Calculated properties

We ran r2SCAN on TiPtAl (Pnma) and found that its enthalpy of formation is -0.96 eV atom⁻¹. When Tm2O2Te (C2/c) is calculated with r2SCAN, the enthalpy of formation is -3.32 eV atom⁻¹.